DFT-r2SCAN run on GaCuTi [P-6m2] finished: average net Bader charge per Ti atom = 1.28 e, average net Bader charge per Cu atom = -0.69 e, average net Bader charge per Ga atom = -0.59 e
DFT-r2SCAN run on Cu3YSr2O7 [Pmmm] finished: average net Bader charge per Sr atom = 1.62 e, average net Bader charge per Y atom = 2.23 e, average net Bader charge per Cu atom = 1.12 e, average net Bader charge per O atom = -1.26 e
r2SCAN+rVV10 run on TlH3S [Pmc21] finished: average net Bader charge per Tl atom = 0.59 e, average net Bader charge per H atom = -0.03 e, average net Bader charge per S atom = -0.51 e
DFT-r2SCAN run on Al3MnV12 [Pmmm] finished: average net Bader charge per V atom = 0.20 e, average net Bader charge per Mn atom = -1.08 e, average net Bader charge per Al atom = -0.43 e
r2SCAN+rVV10 run on AuY6Te2 [P-62m] finished: average net Bader charge per Y atom = 1.08 e, average net Bader charge per Au atom = -2.70 e, average net Bader charge per Te atom = -1.89 e
r2SCAN+rVV10 run on C15H14CuIN6O2 [P-1] finished: average net Bader charge per Cu atom = 0.58 e, average net Bader charge per C atom = 0.16 e, average net Bader charge per O atom = -0.67 e, average net Bader charge per N atom = -0.35 e, average net Bader charge per H atom = 0.07 e, average net Bader charge per I atom = -0.55 e
DFT-r2SCAN run on Ag2CuPd6 [C2/m] finished: average net Bader charge per Pd atom = -0.09 e, average net Bader charge per Cu atom = 0.30 e, average net Bader charge per Ag atom = 0.12 e
r2SCAN+rVV10 run on CON6 [Pnma] finished: average net Bader charge per C atom = 1.93 e, average net Bader charge per O atom = -1.22 e, average net Bader charge per N atom = -0.12 e
DFT-r2SCAN run on Y6SiS5 [C2/m] finished: average net Bader charge per Y atom = 1.75 e, average net Bader charge per Si atom = -2.26 e, average net Bader charge per S atom = -1.64 e
r2SCAN+rVV10 run on C6H6N2O2S [P21/c] finished: average net Bader charge per C atom = 0.61 e, average net Bader charge per H atom = 0.20 e, average net Bader charge per O atom = -1.25 e, average net Bader charge per N atom = -1.30 e, average net Bader charge per S atom = 0.18 e
DFT-r2SCAN run on Au3Ca2As [Fmmm] finished: average net Bader charge per Ca atom = 1.48 e, average net Bader charge per Au atom = -0.76 e, average net Bader charge per As atom = -0.67 e
DFT-r2SCAN run on epsilon-Al8Fe5 finished: average net Bader charge per Fe atom = -1.45 e, average net Bader charge per Al atom = 0.91 e
DFT-r2SCAN run on LaCoGeSi [P21/m] finished: average net Bader charge per La atom = 1.46 e, average net Bader charge per Co atom = -0.53 e, average net Bader charge per Ge atom = -0.80 e, average net Bader charge per Si atom = -0.13 e
DFT-r2SCAN run on Ir4YLa [F-43m] finished: average net Bader charge per La atom = 1.45 e, average net Bader charge per Y atom = 1.76 e, average net Bader charge per Ir atom = -0.80 e
r2SCAN+rVV10 run on Rb3Ba2UTe6 [C2/m] finished: average net Bader charge per Rb atom = 0.78 e, average net Bader charge per Ba atom = 1.40 e, average net Bader charge per U atom = 1.82 e, average net Bader charge per Te atom = -1.16 e
DFT-r2SCAN run on Ag2TeF6 [P42/mnm] finished: average net Bader charge per Ag atom = 0.82 e, average net Bader charge per Te atom = 2.75 e, average net Bader charge per F atom = -0.73 e
r2SCAN+rVV10 run on CsCl4F [C2/m] finished: average net Bader charge per Cs atom = 0.91 e, average net Bader charge per Cl atom = -0.06 e, average net Bader charge per F atom = -0.66 e
DFT-r2SCAN run on ZrInAgS4 [Imma] finished: average net Bader charge per Ag atom = 0.50 e, average net Bader charge per In atom = 1.46 e, average net Bader charge per Zr atom = 2.23 e, average net Bader charge per S atom = -1.05 e
DFT-r2SCAN run on InY2N [R-3m] finished: average net Bader charge per Y atom = 1.66 e, average net Bader charge per In atom = -1.27 e, average net Bader charge per N atom = -2.04 e
DFT-r2SCAN run on Zn4TaZr [F-43m] finished: average net Bader charge per Zr atom = 1.31 e, average net Bader charge per Ta atom = 0.38 e, average net Bader charge per Zn atom = -0.42 e
r2SCAN+U+rVV10 run on CrI2F2 [Cmmm] finished: average net Bader charge per Cr atom = 1.76 e, average net Bader charge per I atom = -0.15 e, average net Bader charge per F atom = -0.73 e
r2SCAN+rVV10 run on C13H17NO4 [P-1] finished: average net Bader charge per C atom = 0.37 e, average net Bader charge per H atom = 0.08 e, average net Bader charge per O atom = -1.21 e, average net Bader charge per N atom = -1.29 e
DFT-r2SCAN run on La3Rh2Ge3 [Cmcm] finished: average net Bader charge per La atom = 1.42 e, average net Bader charge per Rh atom = -1.06 e, average net Bader charge per Ge atom = -0.72 e
DFT-r2SCAN run on RuMg16La2 [R3m] finished: average net Bader charge per La atom = 1.11 e, average net Bader charge per Ru atom = -3.46 e